## reduced-density amorphous InGaZnO4 (ρ = 5.53 g cm⁻³), O atom (bonded to 1 In and 2 Ga; 3.97 Å from the defect) at an O vacancy holding two H (charge 0; as two H on metals; the missing O was bonded to 1 In, 1 Ga and 1 Zn; nearest metals Zn at 2.6 Å, In at 2.6 Å, Ga at 2.7 Å, Zn at 2.9 Å and Zn at 3.2 Å)
HSE06 on r²SCAN geometries results
remark: such values missed their lab check; a learned potential made the glass
C_Q (e²qQ/h) of ¹⁷O: 5.71 MHz